First-principles data

Q: What does r2SCAN give for double perovskite Ba2ErRuO6?
A: The mean phonon frequency (Ba) is 99 cm-1, the mean phonon frequency (Er) is 150 cm-1, the mean phonon frequency (Ru) is 272 cm-1 and the mean phonon frequency (O) is 383 cm-1.

Q: What does r2SCAN+rVV10 give for Ge<sub>6</sub>Mg<sub>3</sub>Sb<sub>8</sub> (space group P4<sub>3</sub>32)?
A: The energy of formation is -0.09 eV/atom.

Q: What does r2SCAN give for AuS<sub>3</sub>ScSr (space group P2<sub>1</sub>/m) (temperature: 300 K) (remark: metallic, and in good metals electrons carry most of the heat; the lattice part leaves out scattering by electrons, so may be too high)?
A: The lattice thermal conductivity (a) is 1.1 W/(m K), the lattice thermal conductivity (b) is 4.2 W/(m K) and the lattice thermal conductivity (c) is 0.90 W/(m K).

Task: estimate the r2SCAN+rVV10 result for Ba2Zn2Bi2O (space group P63/mmc).
Answer: energy of formation -1.24 eV/atom

Q: What does r2SCAN give for Be3P2 (space group P42/nmc) (at 600 K)?
A: The median free path (heat carriers) is 20 nm, the median speed (heat carriers) is 4.7 km/s and the median lifetime (heat carriers) is 3.8 ps.

Q: What does r2SCAN+rVV10 give for Ba<sub>2</sub>PSbZn (space group P2<sub>1</sub>/m) (temperature: 300 K)?
A: The median speed (heat carriers along the best direction) is 1.3 km/s and the median lifetime (heat carriers along the best direction) is 9.4 ps.

Task: estimate the r2SCAN + SOC result for holes in BaZr2F10 (space group C2/c) (remark: The holes are so heavy that they may hop rather than move in bands, which the calculation assumes).
Answer: Seebeck coefficient at 600 K (doping 1e+18 per cm³) 847 μV/K, Seebeck coefficient at 600 K (doping 1e+19 per cm³) 649 μV/K, Seebeck coefficient at 600 K (doping 1e+20 per cm³) 451 μV/K and Seebeck coefficient at 600 K (doping 1e+21 per cm³) 254 μV/K

Q: What does r2SCAN+rVV10 and r2SCAN give for Ag<sub>2</sub>BaS<sub>2</sub>Se<sub>2</sub>Si (space group C2)?
A: The mean longitudinal polar phonon is 21 meV.

Task: estimate the r2SCAN+rVV10 and r2SCAN result for BiNSr<sub>2</sub>Zn (space group P2<sub>1</sub>/m).
Answer: strongest infrared line 596 cm-1, strongest infrared line's intensity 1562 km/mol, total infrared intensity 3618 km/mol and highest polar longitudinal frequency 656 cm-1

Q: What does r2SCAN give for Al<sub>3</sub>Mg<sub>2</sub>S<sub>8</sub>Ti (space group R-3m)?
A: The rms displacement along one axis at 298 K (Mg) is 0.096 Å, the rms displacement along one axis at 298 K (Al) is 0.095 Å, the rms displacement along one axis at 298 K (Ti) is 0.092 Å and the rms displacement along one axis at 298 K (S) is 0.090 Å.

Task: estimate the HSE06 + SOC result for conduction electrons in Cd<sub>2</sub>MgSe<sub>3</sub> (space group Imm2).
Answer: Seebeck coefficient at 600 K (doping 1e+18 per cm³) -346 μV/K, Seebeck coefficient at 600 K (doping 1e+19 per cm³) -164 μV/K and Seebeck coefficient at 600 K (doping 1e+20 per cm³) -50 μV/K

Task: estimate the r2SCAN result for N<sub>3</sub>Sc<sub>2</sub>Zr (space group Immm).
Answer: root mean square Fermi speed 0.86 ×10⁶ m/s, coupling weighted logarithmic mean phonon energy 45 meV, coupling weighted root mean square phonon energy 51 meV, lambda times mean square phonon energy 890 meV², phonon energy below which half of lambda lies 56 meV and highest phonon energy 76 meV

Q: What does HSE06 + SOC give for gallium telluride (space group R-3m)?
A: The undoped Seebeck coefficient with scattering by density of states (600 K) is 210 μV/K and the undoped Seebeck coefficient with scattering by density of states (900 K) is 113 μV/K.

Q: What does r2SCAN give for beta-MgMoO4 (space group C2/m)?
A: The strongest Raman line is 990 cm-1, the strongest Raman line percent of area is 16, the strongest Raman line efficiency is 89 ×10⁻⁹ per cm per sr, the total Raman efficiency is 540 ×10⁻⁹ per cm per sr and the mean electronic permittivity is 3.17.

Q: What does r2SCAN+rVV10 give for KBiP2Se6 (space group P2_1)?
A: The rms displacement at 298 K (P, a) is 0.116 Å, the rms displacement at 298 K (P, b) is 0.115 Å, the rms displacement at 298 K (P, c) is 0.121 Å, the rms displacement at 298 K (Se, a) is 0.135 Å, the rms displacement at 298 K (Se, b) is 0.140 Å and the rms displacement at 298 K (Se, c) is 0.137 Å.

Q: What does r2SCAN give for Ag<sub>2</sub>F<sub>8</sub>SnSr (space group P2/m)?
A: The isochoric specific heat at 298 K is 0.460 J/(g K).

Q: What does r2SCAN give for ordered TiGe<sub>0.25</sub>Si<sub>1.75</sub> (space group I2<sub>1</sub>2<sub>1</sub>2<sub>1</sub>)?
A: The phonon energy below which half of the resistivity at 77 K lies is 25 meV.

Task: estimate the r2SCAN+U result for marinite CoLi<sub>2</sub>O<sub>8</sub>S<sub>2</sub> (temperature: 300 K).
Answer: frequency below which heat is carried in 100 nm grains (50%) 73 cm-1 and frequency below which heat is carried in 100 nm grains (90%) 176 cm-1

Task: estimate the r2SCAN+rVV10 result for cotunnite-type PbBr2 (space group Pnma) (remark: without LO-TO splitting).
Answer: top optical phonon 150 cm-1

Q: What does r2SCAN + SOC give for conduction electrons in Na<sub>2</sub>O<sub>7</sub>Si<sub>2</sub>Zn<sub>2</sub> (space group Ama2)?
A: The Seebeck coefficient at 900 K (doping 1e+18 per cm³) is -536 μV/K, the Seebeck coefficient at 900 K (doping 1e+19 per cm³) is -340 μV/K and the Seebeck coefficient at 900 K (doping 1e+20 per cm³) is -158 μV/K.

Q: What does r2SCAN+rVV10 give for Li2ZnI4 (space group Pnma)?
A: The rms displacement at 298 K (Li, a) is 0.216 Å, the rms displacement at 298 K (Li, b) is 0.223 Å, the rms displacement at 298 K (Li, c) is 0.212 Å, the rms displacement at 298 K (Zn, a) is 0.158 Å, the rms displacement at 298 K (Zn, b) is 0.161 Å and the rms displacement at 298 K (Zn, c) is 0.131 Å.

Task: estimate the r2SCAN result for CCl<sub>3</sub>Gd<sub>3</sub> (space group I4<sub>1</sub>32).
Answer: vibrational free energy (50 K) 33 meV/atom, vibrational free energy (100 K) 29 meV/atom, vibrational free energy (200 K) 10 meV/atom, vibrational free energy (298 K) -19 meV/atom, vibrational free energy (600 K) -151 meV/atom and vibrational free energy (1000 K) -386 meV/atom

Q: What does r2SCAN+rVV10 give for Al<sub>2</sub>GaTe<sub>3</sub> (space group C2/m) (temperature: 600 K)?
A: The median speed (heat carriers along the worst direction) is 0.67 km/s and the median lifetime (heat carriers along the worst direction) is 19 ps.

Q: What does HSE06 give for magnesium selenide (space group R3m)?
A: The electronic permittivity is 4.26, the refractive index is 2.06, the birefringence is 0.014, the reflectance below the gap is 0.120 and the electronic polarisability is 6.47 Å³ per formula unit.
Experimentally, MgSe (halite type, Fm-3m) has a refractive index of 2.48 (at 589 nm). Experimentally, MgSe (rock-salt, Fm-3m) has an electronic permittivity of 5.95.